amorphous InGaZnO4, O atom (bonded to 2 In, 1 Ga and 1 Zn; 3.26 Å from the defect) at an O vacancy (charge +2; the missing O was bonded to 2 In and 1 Zn; nearest metals In at 1.9 Å, In at 2.3 Å, Zn at 2.4 Å, Ga at 3.4 Å and Ga at 3.5 Å); r2SCAN (remark: not checked against measurements; a learned potential made the glass; includes a lasting rearrangement of the glass; without the cell's charged background, about 0.2 eV higher per unit of positive charge; with the core hole its sign may differ); initial-state O 1s core-level binding energy shift relative to the O average in the defect-free film: -0.25 eV; initial-state oxygen 1s core-electron binding energy minus that of the same atom without the defect: -0.19 eV